DFT results

Formula; Functional; In-H distance (centre to ligand) [Å]; In-Br distance (centre to ligand) [Å]; Intrinsic atomic orbital charge on the central In [e]; Bader charge on the central In [e]
gaseous InH2Br; PBE0-D3(BJ); 1.707; 2.481; 0.69; 1.21